First-principles data

When the reaction [C2H3O2]* + Hf(OtBu)4 → OtBu* + [C2H3O2]Hf(OtBu)3 (Hf(OtBu)4 = tetrakis(tert-butoxo)hafnium) at a full inhibitor layer of acetic acid (bound by AcOH + OH* → C2H3O2* + H2O; 3.4 per nm²) on amorphous SiO$_2$ with 4.1 OH/nm² (surface cell area 1.45 nm²) is calculated with optB88-vdW//r2SCAN+rVV10 (remark: not checked against measurements; an unconfirmed saddle; one patch of a glass that a learned potential made; the slab has a lower form), the apparent barrier (transition state vs. separated reactants) is -0.48 eV and the reaction barrier from the adsorbed state is 1.10 eV.